First-principles data

formula  space group  case  method  remark  DOS at E_F [states/(eV atom)]
ZrN  Fm-3m  randomly distributed substitutional Ru on Zr sites, 2.9 per 100 lattice sites, or 6% of the Zr sites  LDA on PBEsol geometries  -  0.33
Cu2Al3  P-3m1  freestanding [2-1-10]-oriented nanowire, 0.74 nm in diameter,, 12 atoms per repeat, as Al7Cu5  PBEsol on rescaled r2SCAN geometries  partly reconstructed from the ideal cut  0.325